Q: What does PBE0-D3(BJ) give for gaseous GaCl2Br?
A: The molecular dipole moment is 0.41 D, the energy of the highest occupied molecular orbital is -9.01 eV, the calculated frontier orbital energy gap is 6.79 eV, the ZPVE is 9.2 kJ mol⁻¹, the absolute entropy at 298 K (standard state) is 344 J/(mol K) and the calculated harmonic wavenumber of the strongest IR absorption band is 462 1/cm.

Task: estimate the PBE0-D3(BJ) result for gaseous CoCp(C4H6) (C4H6: butadiene).
Answer: molecular dipole moment 0.87 D, energy of the highest occupied molecular orbital -5.74 eV, calculated frontier orbital energy gap 5.30 eV, ZPVE 456.2 kJ mol⁻¹, absolute entropy at 298 K (standard state) 386 J/(mol K) and calculated harmonic wavenumber of the strongest IR absorption band 833 1/cm

Task: estimate the ωB97X-D3(BJ) result for gaseous Rh((CH3)3CNH)(CO)2.
Answer: μ 1.44 D

Q: What does ωB97M-V without VV10//ωB97X-D3(BJ) give for gaseous Ru(EtCp)(CO) (name: carbonyl(ethylcyclopentadienyl)ruthenium)?
A: The dipole moment μ is 2.21 D.